Computed values

[DFT (r2SCAN)] Os3As2P4 in Pnnm: magnetic moment = 0.00 μB per atom
[HSEsol] Bi2Cl in Pnma: calculated band gap = 0.43 eV
[hybrid DFT (HSE06)] NaHg2TaF6 in Fm-3m: calculated least direct gap = 3.76 eV
[r2SCAN+rVV10] RhPSe in Pca2_1: density = 7.19 g/cm³, energy above competing phases = -136 meV/atom, cohesive energy = 4.80 eV/atom; vs expt.: RhPSe (pyrite type, P213): density 7.26 g/cm³ (298 K, ordered, X-ray density)
[hybrid DFT (HSE06)] B1 thallous chloride: calculated band gap = 3.02 eV; vs expt.: TlCl (CsCl structure, Pm-3m): band gap 3.25 eV (4.2 K, indirect, X6+ to R6-)
[an optimally tuned hybrid (PBE-based)] CsPaS3 in Pm-3m: tuned share of exact exchange at short range = 25.6 %, spread of the Wannier function that it's tuned on = 2.66 Å²
[DFT (PBEsol)] ScTa2C3 in I4/mmm: density = 10.98 g/cm³, states at Fermi level = 0.22 per eV per atom
[DFT (r2SCAN)] ReSiO4 in Cmcm: magnetic moment = 0.00 μB per atom